Computed values

Crystal  Space group  Case  Theory  Remark  Result
amorphous ternary oxide containing indium and gallium in a mole ratio of 1 to 1  -  In atom (bonded to 6 O; to 5 O without the defect; 3.09 Å from the defect) at an O vacancy (charge +2; the missing O was bonded to 1 In and 2 Ga; nearest metals Ga at 2.3 Å, Ga at 2.3 Å, Ga at 2.6 Å, Ga at 2.8 Å and In at 3.1 Å)  HSE06 on r2SCAN geometries  such values missed their lab check, which had only other elements; a learned potential made the glass  ¹¹⁵In quadrupole coupling C_Q (eQV_zz/h) -425 MHz
one Ir atom on free-standing monolayer h-BN with a single B vacancy  -  -  r2SCAN+rVV10  this method missed its lab check  E_sheet + E_free atom − E_sheet+atom at the most stable site 9.24 eV; energy at the penetration transition state, referenced to the free atom -7.06 eV; energy at the most stable site relative to bulk Ir -1.66 eV; energy at the through-sheet saddle point with respect to bulk iridium 0.52 eV; energy at the most stable site relative to an adatom on the pristine sheet -8.18 eV; ΔE_TS for passing through the sheet (ref. adatom on pristine sheet) -6.00 eV
*MoO2Br2 → *MoO2Br + *Br on Mo(110) predosed with silicon to 10.7 atoms nm⁻²  -  in-plane cell area 1.12 nm²  optB88-vdW//rev-vdW-DF2  the same calculation in rev-vdW-DF2 missed its lab check on clean surfaces' barriers; no saddle, as the path falls straight to the products; the top lies below the separated reactants or products  energy of the highest point on the proposed path relative to the gas-phase reactant -2.36 eV
freestanding Hf0.5Zr0.5O2 membrane with (010) faces and 2 cation layers, derived from the antipolar orthorhombic Pbca polymorph  -  orientation given in the axes of a 10.0 × 5.2 × 5.1 Å cell, Hf planes alternating with Zr planes, both faces clean  r2SCAN on r2SCAN+rVV10 geometries  not checked against measurements; the film left that phase as it relaxed, and what it became depends on the search  slab energy in excess of the bulk crystal divided by the total area of both surfaces 1.373 J/m^2; energy with respect to the bulk monoclinic (P21/c) phase 1128.3 meV per cation; abs(E_vac(top face) − E_vac(bottom face)) 0.04 eV
In-site Ga complexed with added H near the boundary between amorphous Al2O3 and the (001) face of bixbyite In2O3  -  in bixbyite In2O3, 3.7 Å from interface 1  HSE  one site in one model; shallow levels aren't counted  charge state q of lowest formation energy for E_F from VBM to CBM of bixbyite In2O3 1 e
aqueous conversion of [Ca(C2O4)(H2O)6] (dodecahedral, singlet, ligand bound by 2 carboxyl O) to [Ca(C2O4)(H2O)5] (pentagonal bipyramidal, singlet, ligand bound by 2 carboxyl O)  -  balanced by liquid water; ligand, in any protonation state: oxalate  LC-ωPBE-D3(BJ)/SMD//B3LYP-D4 with no outer waters  not checked against measurements  standard free energy change ΔG° at 25 °C -13.7 kJ mol⁻¹
diamond cubic Si  -  substitutional Pt, total spin moment of 0 μB in the 0 charge state and 1 μB in the -1 charge state  HISS  the spin is unsure; such values missed their lab check  Franck–Condon relaxation energy in charge state 0 after a vertical transition from charge state -1 0.15 eV; S (q = 0, from the q = -1 geometry) 7.5; ħΩ (charge 0, 0/-1 configuration coordinate) 20 meV; Franck–Condon relaxation energy in charge state -1 after a vertical transition from charge state 0 0.16 eV; S (q = -1, from the q = 0 geometry) 11; ħΩ (charge -1, 0/-1 configuration coordinate) 15 meV
one Li atom on free-standing monolayer h-BN with a 21.8° tilt boundary of pentagons and heptagons, with N-N bonds  -  at the transition state for passing through  r2SCAN+rVV10  -  z (mid-plane of the sheet = 0) 0.01 Å; Bader effective charge of Li, positive for electron loss 0.85 e; site-projected moment of Li (Hirshfeld scheme) 0.02 Bohr magnetons; total spin magnetic moment 1 Bohr magnetons; r_min(Li–N) 1.70 Å; r_min(Li–B) 1.87 Å
an isolated pair of neutral Ca and Ga atoms  -  lowest electronic state found, positive if the Ga end is positive  scalar-relativistic r2SCAN  -  dipole moment at R = 1.8 Å -1.23 D; dipole moment at R = 2 Å -2.14 D; dipole moment at R = 2.2 Å -3.17 D; dipole moment at R = 2.4 Å -3.98 D; dipole moment at R = 2.6 Å -4.55 D
glassy Si4O5N2  -  reaction Si-N + H2O → Si-OH + H-N of one molecule with one Si-N bond, at one 1.75 Å bond picked for a low transition state, with the attacked Si bonded to 2 O and 2 N, and the leaving N to 3 Si at angles of 115° and 129° to the bond, in the product  r2SCAN+rVV10  a learned potential made the glass; the attacked bond doesn't fully break  r(Si_attacked–N_leaving) 2.00 Å; d(Si–O) between the attacked atom and the O from the molecule 1.69 Å; distance between the O of the molecule and the transferred H 1.82 Å; distance of the transferred hydrogen atom from the leaving nitrogen atom 1.04 Å
breaking of the silicon-silicon bond in SiH2(OH)-SiH3 (a molecular model of silicon) by liquid water  -  3 additional explicit water molecules, pure water, associative pathway, not the lowest one found  ωB97M-V/C-PCM//B3LYP-D4  this method missed its lab check  Δ‡G at 25 °C (greatest increase from the reactants or any preceding local minimum) 116.5 kJ mol⁻¹
a-InGaZnO4 cooled at a rate of 270 × 10¹² K/s  -  Zn atom (with a share of the trapped electrons; neighbours O at 1.98, 2.17 and 2.20 Å; nearest metal In at 2.58 Å; 1.57 Å from the defect) at an O vacancy holding one H (charge -1; as H on metal; the missing O was bonded to 1 In, 1 Ga and 1 Zn; nearest metals Zn at 1.6 Å, In at 2.0 Å, Ga at 2.5 Å, Zn at 3.1 Å and Zn at 3.5 Å)  r2SCAN ΔSCF  not checked against measurements; a learned potential made the glass; it may ionize in a larger cell; metals trap two of the electrons, and in HSE06 such forms are almost never as stable as charge +1; includes a lasting rearrangement of the glass; without the cell's charged background, about 0.2 eV higher per unit of positive charge  Zn 2p core-level binding energy shift relative to the Zn average in the defect-free film -0.02 eV
H-transfer step from adsorbed CH3C(CH)(CH3)NH2 to the Rh(111) surface, CH3C(CH)(CH3)NH2* → CH3C(C)(CH3)NH2* + H*  -  -  harmonic transition-state theory on rev-vdW-DF2  this method missed its lab check on barriers  log10 of the forward rate coefficient in s⁻¹ at 200 °C 10.7; log10 of the forward rate coefficient in s⁻¹ at 300 °C 11.1; log10 of the forward rate coefficient in s⁻¹ at 400 °C 11.5; common logarithm of the rate constant of the back reaction in s⁻¹ per site, at 300 °C and unit coverages 7.7
(-201)-oriented freestanding β-Ga2O3 (C2/m) film 8 cation layers thick  -  orientation given in the axes of a 12.2 × 3.0 × 5.8 Å cell, both faces clean  r2SCAN+rVV10  not checked against measurements  cation Bader charge averaged over cation layer 1 on both sides (layer 1 = outermost) 1.93 e; cation Bader charge averaged over cation layer 2 on both sides (layer 1 = outermost) 1.93 e; cation Bader charge averaged over cation layer 3 on both sides (layer 1 = outermost) 1.95 e; cation Bader charge averaged over cation layer 4 on both sides (layer 1 = outermost) 1.95 e
bare RuAl (110) substrate  -  surface Al atom (bonded to 6 Ru and 4 Al, and to I of the adsorbate; 0.1 Å below the adsorbate-free surface's top heavy atom; one of 2 alike) beside intact adsorbed SiI4, coverage 1.00 × 10¹⁴ cm⁻²  r2SCAN+rVV10  at best metastable, as a reacted form is lower  Al-Ru bond length (min) 2.50 Å; distance from Al to its farthest bonded Ru neighbor 2.64 Å; Al-Al bond length (min) 2.83 Å; maximum Al–Al bond length 2.98 Å; distance from surface Al to the bonded I atom of the adsorbate 2.84 Å
nickel zinc germanide Ni2ZnGe  Fm-3m, no. 225  -  r²SCAN  -  a-axis length 5.736 Å
gaseous SnCl2(OiPr)  -  name: dichloro(isopropoxo)tin  ωB97M-V//ωB97X-D3(BJ)  not checked against measurements; the ion is at best metastable  adiabatic ionisation energy 8.09 eV
gas-phase electron–SiI2 collision process yielding the SiI⁺ fragment ion, a neutral I atom and 2 free electrons  -  -  r2SCAN-D4//ωB97X-D3(BJ)  not checked against measurements  thermochemical threshold at 0 K 10.20 eV
gas-phase dissociative ionization e⁻ + GeMe3(SiH3) → GeMe3⁺ + SiH3 + 2 e⁻  -  -  B2GP-PLYP-D3(BJ)//ωB97X-D3(BJ)  not checked against measurements  thermochemical threshold at 0 K 9.41 eV
bulk CuCl2  C2/m  etch reaction CuCl2(s) + CH4(g) → CuCl(CH3)(g) + HCl(g)  r2SCAN+rVV10  -  overall reaction energy, normalised to the number of atoms removed 3.51 eV
Si3H8* → SiH3SiH2* + SiH3* reaction on silicon-terminated IrSi(011) (axes b < a < c)  -  -  harmonic transition-state theory on r2SCAN+rVV10//rev-vdW-DF2  the same calculation in rev-vdW-DF2 missed its lab check on barriers; an adsorbate has partly split; it probably has a faster way to split; only an estimate, as no saddle converged  common logarithm of the rate constant of the back reaction in s⁻¹ per site, at 300 °C and unit coverages -15.0
bixbyite In2O3  Ia-3  N on O's site next to Si on In's site, charge +3, spin 1/2, on the In site with 6 O at a mean 2.19 Å, about C1 symmetry, nucleus: In with 5 O at 2.09 to 2.31 Å, 3.56 Å from the atom with the most spin  PBEsol on HSE06 geometries  the sign means little, as η is near 1  indium-115 quadrupole coupling constant eQV_zz/h 207 MHz
clean Si(001)-2×1, with its top layer of Ge  -  reaction S (adatom) + Ge (top layer) → S (top layer) + Ge (adatom) (an adatom's exchange into the top layer), 2.36 nm² cell  transition-state theory on HSE06-D3(BJ)//r2SCAN+rVV10  not checked against measurements; a spin crossing wasn't calculated; its electronic state is in doubt  lg(k/s⁻¹) at 400 °C 4.8; lg(k/s⁻¹) at 600 °C 6.7; lg(k/s⁻¹) at 800 °C 7.9; lg(k/s⁻¹) at 1000 °C 8.8
gas-phase reaction Ti(SiH3)(NMe2)3 → Ti(NMe2)3 + SiH3  -  -  PBE0-D3(BJ)  not checked against measurements  reaction enthalpy for bond cleavage at 298 K 237.3 kJ mol⁻¹; ΔS of reaction at T = 298 K and p = 1 bar 166 J/(mol K)